DFT results

At the DFT (PBEsol) level, C at an interstitial site of the asymmetric 31° (5̄ 3̄ 4)/(3̄ 2 1) grain boundary in θ-CuAl₂ (site at rank 1 of 95 in descending stability according to a machine-learned interatomic potential, solute atoms per area 0.91 nm⁻²) (remark: not checked against measurements) shows a segregation energy (segregated site minus most favorable site in bulk CuAl₂) of -0.75 eV.